First-principles data

compound & symmetry & system & theory & remark & result & experiment \\
\hline
cubic CuTlF6 & Fm-3m & transition: Néel & HSE06 fit to orders, Monte Carlo & - & Néel temperature T_N from a fit to HSE06 energies of magnetic orderings 35 K & - \\
tetragonal AlScBaTe4 & I-4 & - & DD-r2SCANH with spin-orbit coupling & - & difference between the lowest direct and fundamental band gaps (E_dir − E_g) in DD-r2SCANH 0.33 eV & - \\
Hg3AsS4Cl & P63mc & - & DD-r2SCANH with spin-orbit coupling & - & difference between the lowest direct and fundamental band gaps (E_dir − E_g) in DD-r2SCANH 0.44 eV & - \\
orthorhombic Al2BeO4 & Pnma & - & r2SCAN+rVV10 & - & calculated density 3.73 g/cc; energy above the lowest-energy combination of other phases -17 meV/atom; cohesive energy (E_coh) 6.53 eV/atom & density 3.76 g/cm³ \\
rhombohedral Mo3Fe5O12 & R-3 & - & r2SCAN+U & - & calculated density 5.80 g/cc & - \\
(20-1) monoclinic Al3MnCa2 surface & C2 & - & r2SCAN & - & E_surf 1.04 J m⁻² & - \\
trigonal AuPd2Ni2 & P-3 & - & r2SCAN & - & formation enthalpy 0.01 eV/atom & - \\
triclinic Fe22Zn7O40 & P1 & - & r2SCAN+U & - & calculated density 5.16 g/cc; energy above the lowest-energy combination of other phases 18 meV/atom & - \\
triclinic RuGa2O7 & P-1 & - & r2SCAN+rVV10 & - & average volume per atom 12.3 Å3/atom & - \\
triclinic V4Zn2O9 & P-1 & - & r2SCAN+U & - & max. atomic moment 1.42 μB; magnetisation μ_0M 0.46 T; E(lowest non-FM order) − E(FM) 5 meV per magnetic atom & - \\
rhombohedral NbLi2O3 & R-3c & - & r2SCAN & - & max. atomic moment 0.52 μB; magnetisation μ_0M 0.21 T; absolute value of the spin polarization at E_F 100 %; E(lowest non-FM order) − E(FM) 36 meV per magnetic atom & - \\
Ca2Al2O5 & Ima2 & (110) surface & r2SCAN & may be polar & E_surf 2.32 J m⁻² & - \\